Calculated properties

| compound | space group | case | functional | result |
|---|---|---|---|---|
| orthorhombic BaH4O3 | Pmc2_1 | - | HSE06 | calculated largest energy gap near the Fermi level 6.070 eV; calculated E_LUMO − E_HOMO 6.070 eV |
| tetragonal Sr2Zn4GaSn3 | P-4m2 | Sb dopant on a Sn site (Sb_Sn) (4-fold site), 1-in-12 replacement | HSE06 | N(E) within ~0.4 eV of E_F 0.195 states/eV per atom |